First-principles data

compound & case & functional & remark & result \\
\hline
mono-H-terminated Si(111), one H per top-layer Si & etch step (*Si)SiCl3 + HCl(g) → *SiH + SiCl4(g) (HCl breaking the last Si-Si back bond; once the site has reacted with 2 HCl), lateral cell area of 1.15 nm² & rev-vdW-DF2//r2SCAN+rVV10 & r2SCAN+rVV10 missed its lab check on barriers; a higher saddle may lie on the way; other bonds change too & intrinsic activation energy (relative to the adsorbed reactant) 1.58 eV; ETS relative to the separated reactants 1.40 eV; activation energy of the reverse reaction, measured from the adsorbed products 2.18 eV; overall barrier including desorption (largest rise from any state to a later one) 1.58 eV \\
amorphous Al2O3 with 7.2×10¹⁴ OH/cm² & reaction C5H9O2* + H2 → tBuCOOH + H* at a full inhibitor layer of pivalic acid (bound by tBuCOOH + OH* → C5H9O2* + H2O; 3.6 per nm²), lateral cell area: 1.11 nm² & HSE06-D3(BJ)//r2SCAN+rVV10 & r2SCAN+rVV10 missed its lab check on layers' densities and losses; a higher saddle may lie on the way; one patch of a glass that a learned potential made; the slab has a lower form & Ea from the adsorbed state 1.21 eV; apparent activation energy relative to the separated reactants 1.16 eV \\
otherwise H-covered Ge(001) with a (2×1) reconstruction & reaction SiH3CH3(g) → SiH3* + CH3* (dissociative adsorption) at the two atoms of one dimer (bare Ge and bare Ge), 2.56 nm² slab cell & HSE06-D3(BJ)//r2SCAN+rVV10 & r2SCAN+rVV10 missed its lab check on barriers & activation barrier from the adsorbed state 1.55 eV; TS energy vs. separated reactants 0.94 eV; reverse barrier 2.65 eV; overall kinetic barrier (largest cumulative energy climb between any state and a later one) 1.55 eV \\
a-SiO2 surface, OH coverage 4.1 nm⁻² & reaction O-H* + O-SiPh(OMe)2* → (O)2SiPh(OMe)* + MeOH (later ligand exchange; following O-H* + SiPh(OMe)3 → O-SiPh(OMe)2* + MeOH; the grafted Si is bonded to one O of the surface), 1.45 nm² slab cell & HSE06-D3(BJ)//r2SCAN+rVV10 & r2SCAN+rVV10 missed its lab check on barriers; a lower path may exist; may be largely strain; one patch of a glass that a learned potential made & barrier height 1.96 eV; reverse reaction barrier relative to the adsorbed product state 0.84 eV \\
β-Si3N4(0001) with 6.0 × 10¹⁴ cm⁻² OH and 6.0 × 10¹⁴ cm⁻² NH & reaction Ru(dmbd)(CO)3 → Ru(dmbd)(CO)2* + CO (Ru(dmbd)(CO)3 = tricarbonyl(2,3-dimethylbutadiene)ruthenium), lateral cell area: 1.50 nm² & rev-vdW-DF2//r2SCAN+rVV10 & r2SCAN+rVV10 missed its lab check on barriers; the slab has a lower form & Ea from the adsorbed state 1.56 eV; apparent activation energy relative to the separated reactants 1.02 eV \\
hydroxylated monoclinic HfO2(-111) with 2.3 terminal and 2.3 bridging OH/nm² & reaction O-H* + MoO2Cl2 → O-MoO2Cl* + HCl (first ligand exchange), 1.31 nm² slab cell & HSE06-D3(BJ)//r2SCAN+rVV10 & r2SCAN+rVV10 missed its lab check on barriers; the saddle covers only part of the step & activation barrier from the adsorbed state 0.70 eV; TS energy vs. separated reactants -1.66 eV; reverse barrier from an intermediate 0.69 eV; overall energy barrier including desorption (largest rise from any state to a later one) 0.95 eV \\
otherwise uncovered Si0.5Ge0.5(001)-2×1, commensurate with the silicon lattice at −2.0% strain & reaction Ge2H5* → GeH2* + GeH3* (decomposition of an adsorbed fragment; the group's GeH3 moves to a surface Si atom that is two bonds from its site, and its Ge atom bonds to a surface Si atom that is bonded to its site) at the two atoms of one dimer (Si-Ge2H5 and Si-H), 2.36 nm² slab cell & HSE06-D3(BJ)//r2SCAN+rVV10 & r2SCAN+rVV10 missed its lab check on barriers; one random arrangement of the alloy; the saddle covers only part of the step & barrier height 2.16 eV \\
clean (111) surface of copper & reaction SiH2(NEt2)2 → SiH(NEt2)2* + H* (SiH2(NEt2)2 = bis(diethylamino)silane), lateral cell area: 1.48 nm² & RPBE//r2SCAN+rVV10 & r2SCAN+rVV10 missed its lab check on barriers & Ea from the adsorbed state 0.13 eV; apparent activation energy relative to the separated reactants 1.00 eV \\